HF (space group Cmc21) / DFT-r2SCAN / ε(0) 3.3
ThHgAsP (space group P3m1, no. 156) / DFT-HSE06 / ε(0) 29.1